DFT results

Pd₄ZrSc₅ in P4/mmm, #123; r2SCAN meta-GGA; interband ε_2 at 0.5 eV: 61; interband ε_2 at 0.75 eV: 40; interband ε_2 at 1 eV: 36; interband ε_2 at 1.25 eV: 20; interband ε_2 at 1.5 eV: 14; interband ε_2 at 2 eV: 9.4
ZnFeO₂F₅ in Imma, #74; r2SCAN+U; energy above the convex hull: 71 meV/atom; theoretical density: 3.36 g/cm3